Within HSE06 on r2SCAN geometries, an O atom (bonded to 3 Ga; 2.99 Å from the defect) at an O vacancy holding one H (charge +1; as H on metal; the missing O was bonded to 2 Ga and 1 Zn; nearest metals Ga at 1.7 Å, Zn at 3.0 Å, Ga at 3.0 Å, Ga at 3.2 Å and Ga at 3.5 Å) in a-GaZnO (Ga:Zn = 2:1) (remark: such values missed their lab check; a learned potential made the glass; includes a lasting rearrangement of the glass) is found to have a quadrupole coupling C_Q of ¹⁷O of 4.28 MHz.

An O atom (bonded to 1 In and 2 Ga; 2.78 Å from the defect) at an O vacancy holding two H (charge 0; as two H on metals; the missing O was bonded to 2 In and 2 Ga; nearest metals Ga at 1.6 Å, Ga at 1.9 Å, In at 2.9 Å, In at 3.4 Å and In at 3.5 Å) in amorphous indium gallium zinc oxide with an atomic ratio of In:Ga:Zn = 3:2:1 was studied in HSE06 on r2SCAN geometries (remark: such values missed their lab check; a learned potential made the glass; includes a lasting rearrangement of the glass), where its quadrupole coupling C_Q of ¹⁷O equals 4.74 MHz.

Within LAK on r2SCAN geometries, an O atom (bonded to 2 Ga and 1 Zn; 3.16 Å from the defect) at an O vacancy (charge +2; the missing O was bonded to 1 Ga and 2 Zn; nearest metals Zn at 2.1 Å, Zn at 2.3 Å, Ga at 2.9 Å, Zn at 3.1 Å and Zn at 3.2 Å) in amorphous indium gallium zinc oxide with an atomic ratio of In:Ga:Zn = 1:1:4 (remark: such values missed their lab check; a learned potential made the glass) is found to have a quadrupole coupling C_Q of ¹⁷O of 4.10 MHz.

An O atom (bonded to 3 In and 1 Ga; 3.40 Å from the defect) at interstitial H (charge +1; as a hydroxyl; nearest metals Ga at 2.4 Å, In at 2.6 Å, Ga at 2.9 Å, In at 2.9 Å and In at 3.1 Å) in a-InGaO (In:Ga = 2:1) was studied in r²SCAN (remark: such values missed their lab check; a learned potential made the glass), where its quadrupole coupling C_Q of ¹⁷O equals -0.85 MHz and its field-gradient asymmetry η equals 0.22.

An O atom (bonded to 1 In and 2 Ga; 2.80 Å from the defect) at an O vacancy (charge 0; the missing O was bonded to 2 In and 1 Ga; nearest metals Ga at 1.5 Å, In at 1.8 Å, In at 2.3 Å, Ga at 3.4 Å and Ga at 3.4 Å) in a-InGaO (In:Ga = 1:2) was studied in r²SCAN (remark: such values missed their lab check; a learned potential made the glass), where its quadrupole coupling C_Q of ¹⁷O equals 6.05 MHz and its field-gradient asymmetry η equals 0.73.

Within r2SCAN with semicore states, an O atom (bonded to 1 Ga and 3 Zn at 1.90 to 2.06 Å) in amorphous indium gallium zinc oxide with an atomic ratio of In:Ga:Zn = 1:2:1 (quenched, defect-free, sample ID 7) (remark: such values missed their lab check; a learned potential made the glass) is found to have a quadrupole coupling C_Q of ¹⁷O of 2.29 MHz.

Within LAK on r2SCAN geometries, an O atom (bonded to 2 In and 2 Zn at 1.95 to 2.35 Å) in a-InZnO (In:Zn = 1:1) (quenched, defect-free, sample ID 6) (remark: such values missed their lab check; a learned potential made the glass) is found to have a quadrupole coupling C_Q of ¹⁷O of -1.51 MHz.

Within HSE06 on r2SCAN geometries, an O atom (bonded to 2 Ga and 1 Zn; 3.36 Å from the defect) at an O vacancy (charge 0; the missing O was bonded to 1 Ga and 3 Zn; nearest metals Ga at 1.4 Å, Zn at 2.0 Å, Zn at 2.4 Å, Zn at 2.5 Å and Ga at 3.4 Å) in a-GaZnO (Ga:Zn = 1:2) (remark: such values missed their lab check; a learned potential made the glass; includes a lasting rearrangement of the glass) is found to have a quadrupole coupling C_Q of ¹⁷O of 4.83 MHz.

An O atom (of a hydroxyl; neighbours Zn at 1.99 Å (which has 4 O), Zn at 2.03 Å (4 O), Zn at 2.31 Å (5 O); H at 0.966 Å; 0.97 Å from the defect) at an O vacancy holding two H (charge +2; as one H on metal and a hydroxyl; the missing O was bonded to 4 Zn; nearest metals Zn at 1.9 Å, Zn at 1.9 Å, Zn at 2.3 Å, Zn at 2.9 Å and Zn at 3.1 Å) in a-GaZnO (Ga:Zn = 1:5) was studied in r²SCAN (remark: such values missed their lab check; a learned potential made the glass), where its quadrupole coupling C_Q of ¹⁷O equals -6.92 MHz and its field-gradient asymmetry η equals 0.71.

An O atom (bonded to 3 In and 1 Zn; 2.78 Å from the defect) at an O vacancy with one H 2.2 Å away (charge -1; as H on metal; the missing O was bonded to 3 In and 1 Ga; the metals nearest to the vacant site are Ga at 1.6 Å, In at 2.2 Å, In at 2.5 Å, In at 2.5 Å and Ga at 3.4 Å) in amorphous indium gallium zinc oxide with an atomic ratio of In:Ga:Zn = 2:1:2 was studied in LAK on r2SCAN geometries (remark: such values missed their lab check; a learned potential made the glass; it may ionize in a larger cell; metals trap two of the electrons, and in HSE06 such forms are almost never as stable as charge +1), where its quadrupole coupling C_Q of ¹⁷O equals -1.95 MHz.

An O atom (bonded to 2 Ga and 1 Zn; 3.12 Å from the defect) at interstitial H (charge -1; as a hydroxyl; nearest metals Ga at 2.4 Å, Ga at 2.5 Å, Ga at 2.6 Å, Ga at 2.6 Å and Ga at 2.9 Å) in a-GaZnO (Ga:Zn = 5:1) was studied in HSE06 on r2SCAN geometries (remark: such values missed their lab check; a learned potential made the glass; metals trap two of the electrons; includes a lasting rearrangement of the glass), where its quadrupole coupling C_Q of ¹⁷O equals 5.44 MHz.

An O atom (bonded to 2 In and 2 Zn; 3.32 Å from the defect) at an O vacancy (charge 0; the missing O was bonded to 2 In and 2 Zn; nearest metals In at 1.6 Å, In at 1.8 Å, Zn at 2.3 Å, Zn at 2.5 Å and Zn at 3.2 Å) in amorphous indium gallium zinc oxide with an atomic ratio of In:Ga:Zn = 3:1:1 was studied in HSE06 on r2SCAN geometries (remark: such values missed their lab check; a learned potential made the glass; includes a lasting rearrangement of the glass), where its quadrupole coupling C_Q of ¹⁷O equals 2.09 MHz.

Within LAK on r2SCAN geometries, an O atom (bonded to 1 In and 2 Ga; 3.77 Å from the defect) at interstitial H (charge -1; as a hydroxyl; nearest metals Ga at 2.6 Å, Ga at 2.7 Å, Ga at 2.8 Å, Ga at 2.9 Å and Ga at 3.0 Å) in a-InGaO (In:Ga = 1:5) (remark: such values missed their lab check; a learned potential made the glass; metals trap two of the electrons, and in HSE06 such forms are almost never as stable as charge +1; includes a lasting rearrangement of the glass) is found to have a quadrupole coupling C_Q of ¹⁷O of -4.66 MHz.

An O atom (bonded to 3 In; 3.26 Å from the defect) at two interstitial H from a split H2 (charge 0; as one H on metal and a hydroxyl; the metals nearest to either H are In at 1.8 Å, Zn at 2.3 Å, Zn at 2.4 Å, In at 2.8 Å and In at 2.8 Å) in amorphous In-Zn oxide (In:Zn = 5:1) was studied in r²SCAN (remark: such values missed their lab check; a learned potential made the glass), where its quadrupole coupling C_Q of ¹⁷O equals 3.51 MHz and its field-gradient asymmetry η equals 0.38.

Within HSE06 on r2SCAN geometries, an O atom (bonded to 2 Ga and 1 Zn; 3.03 Å from the defect) at an O vacancy with one H 6.0 Å away (charge -1; as H on metal; the missing O was bonded to 1 In and 2 Ga; the metals nearest to the vacant site are In at 2.0 Å, Zn at 2.3 Å, Ga at 2.5 Å, Ga at 3.0 Å and In at 3.1 Å) in amorphous In-Ga-Zn oxide (In:Ga:Zn = 2:3:1) (remark: such values missed their lab check; a learned potential made the glass; it may ionize in a larger cell; metals trap two of the electrons, and in HSE06 such forms are almost never as stable as charge +1) is found to have a quadrupole coupling C_Q of ¹⁷O of 4.89 MHz.

Within LAK on r2SCAN geometries, an O atom (bonded to 2 Ga and 1 Zn; 3.25 Å from the defect) at an O vacancy (charge 0; the missing O was bonded to 1 Ga and 2 Zn; nearest metals Ga at 1.4 Å, Zn at 1.5 Å, Zn at 1.8 Å, Ga at 3.3 Å and Ga at 3.4 Å) in amorphous Ga-Zn oxide (Ga:Zn = 1:1) (remark: such values missed their lab check; a learned potential made the glass; the sign means little, as η is near 1) is found to have a quadrupole coupling C_Q of ¹⁷O of 3.38 MHz.

Within LAK on r2SCAN geometries, an O atom (bonded to 2 In and 2 Zn; 2.82 Å from the defect) at interstitial H (charge -1; as H on metal; nearest metals In at 1.8 Å, Zn at 1.9 Å, Zn at 2.1 Å, In at 2.9 Å and In at 2.9 Å) in a-InZnO (In:Zn = 1:2) (remark: such values missed their lab check; a learned potential made the glass; usually not the lowest form at this charge) is found to have a quadrupole coupling C_Q of ¹⁷O of 2.28 MHz.

An O atom (bonded to 1 In and 2 Ga; 3.08 Å from the defect) at an O vacancy holding one H (charge -1; as H on metal; the missing O was bonded to 3 Ga and 1 Zn; nearest metals Ga at 1.5 Å, Ga at 1.8 Å, Zn at 2.2 Å, Ga at 2.4 Å and Zn at 3.4 Å) in amorphous indium gallium zinc oxide with an atomic ratio of In:Ga:Zn = 1:4:1 was studied in LAK on r2SCAN geometries (remark: such values missed their lab check; a learned potential made the glass; it may ionize in a larger cell; metals trap two of the electrons, and in HSE06 such forms are almost never as stable as charge +1), where its quadrupole coupling C_Q of ¹⁷O equals 4.80 MHz.

An O atom (bonded to 1 In and 3 Zn; 3.31 Å from the defect) at an O vacancy (charge +2; the missing O was bonded to 2 In and 1 Zn; nearest metals Zn at 1.5 Å, In at 2.1 Å, Zn at 2.7 Å, In at 2.9 Å and Zn at 3.1 Å) in amorphous In-Zn oxide (In:Zn = 2:1) was studied in LAK on r2SCAN geometries (remark: such values missed their lab check; a learned potential made the glass), where its quadrupole coupling C_Q of ¹⁷O equals 2.07 MHz.

An O atom (bonded to 1 In and 2 Ga; 2.71 Å from the defect) at an O vacancy holding one H (charge -1; as H on metal; the missing O was bonded to 2 In and 1 Zn; nearest metals In at 1.8 Å, In at 1.9 Å, Zn at 2.2 Å, Ga at 3.3 Å and Zn at 3.5 Å) in a-InGaZnO$_4$ model prepared by cooling at 3 K/ps was studied in LAK on r2SCAN geometries (remark: such values missed their lab check; a learned potential made the glass; it may ionize in a larger cell; metals trap two of the electrons, and in HSE06 such forms are almost never as stable as charge +1), where its quadrupole coupling C_Q of ¹⁷O equals 5.27 MHz.

Within HSE06 on r2SCAN geometries, an O atom (bonded to 1 In and 2 Zn; to 1 In and 3 Zn without the defect; 3.24 Å from the defect) at an O vacancy (charge 0; the missing O was bonded to 3 In and 1 Zn; nearest metals In at 2.2 Å, In at 2.3 Å, Zn at 2.4 Å, Zn at 3.2 Å and Zn at 3.2 Å) in amorphous In-Ga-Zn oxide (In:Ga:Zn = 2:1:3) (remark: such values missed their lab check; a learned potential made the glass; it may ionize in a larger cell; includes a lasting rearrangement of the glass) is found to have a quadrupole coupling C_Q of ¹⁷O of -2.09 MHz.

Within r²SCAN, an O atom (bonded to 4 In; 3.75 Å from the defect) at interstitial H (charge -1; as a hydroxyl; nearest metals Ga at 2.5 Å, In at 2.7 Å, In at 2.9 Å, In at 2.9 Å and In at 2.9 Å) in amorphous indium gallium zinc oxide with an atomic ratio of In:Ga:Zn = 10:1:1 (remark: such values missed their lab check; a learned potential made the glass; metals trap two of the electrons, and in HSE06 such forms are almost never as stable as charge +1) is found to have a quadrupole coupling C_Q of ¹⁷O of 2.04 MHz and a field-gradient asymmetry η of 0.48.

An O atom (bonded to 1 In and 3 Zn; 3.86 Å from the defect) at interstitial H (charge +1; as a hydroxyl; nearest metals Zn at 2.3 Å, Zn at 2.4 Å, Zn at 2.5 Å, Ga at 2.8 Å and Zn at 2.8 Å) in amorphous indium gallium zinc oxide with an atomic ratio of In:Ga:Zn = 1:3:6 was studied in r²SCAN (remark: such values missed their lab check; a learned potential made the glass), where its quadrupole coupling C_Q of ¹⁷O equals -1.65 MHz and its field-gradient asymmetry η equals 0.49.

An O atom (bonded to 3 In and 1 Ga; 2.71 Å from the defect) at interstitial H (charge +1; as a hydroxyl; nearest metals Ga at 2.3 Å, Ga at 2.5 Å, In at 2.7 Å, In at 2.8 Å and Ga at 3.3 Å) in amorphous In-Ga oxide (In:Ga = 1:1) was studied in LAK on r2SCAN geometries (remark: such values missed their lab check; a learned potential made the glass; includes a lasting rearrangement of the glass), where its quadrupole coupling C_Q of ¹⁷O equals 1.67 MHz.